Computed values

Compound; System; Functional; Remark; Areal density of contacts between nitrogen in the film and aluminum in the electrode [per nm²]; Minimum d(N–Al) across the interface (film N, electrode Al) [Å]; Average N(film)–Al(electrode) contact distance [Å]; Areal density of contacts between scandium in the film and aluminum in the electrode [per nm²]; Minimum d(Sc–Al) across the interface (film Sc, electrode Al) [Å]; Average Sc(film)–Al(electrode) contact distance [Å]
a shorted capacitor of wurtzite Al0.67Sc0.33N (0001) between Al(111) electrodes; 8 cation planes thick, ordered alloy with zigzag chains of the rarer cation, fcc Al strained to fit the film, abrupt single-domain model, with 2/3 N added for each outermost cation at its top interface, polarized toward the top interface, at the interface that the polarization points away from; r2SCAN+rVV10; "not checked against measurements; an electrode reconstructed"; 10.9; 1.93; 1.95; 14.5; 2.92; 3.24